Simulation summary

Hf2AuZn (space group P4/mmm); r2SCAN; number of 5d electrons per hafnium atom in filled states 3.3; DOS-weighted average of E − E_F over occupied Hf 5d states -2.19 eV; number of 5d electrons per gold atom in filled states 9.5; DOS-weighted average of E − E_F over occupied Au 5d states -5.42 eV; number of 3d electrons per zinc atom in filled states 9.9; DOS-weighted average of E − E_F over occupied Zn 3d states -7.36 eV
Ag6ZnSb (space group P-1); r2SCAN; unsigned quadrupole coupling constant (QCC) of Sb 113 MHz; maximum antimony nuclear quadrupole resonance (NQR) frequency 33.4 MHz
Ca3Y3ScSe8 (space group R-3m); r²SCAN+rVV10; density of states at the Fermi level 0.27 per eV per atom
Zr4IrAl (space group I422); r2SCAN; computed bandgap 0.00 eV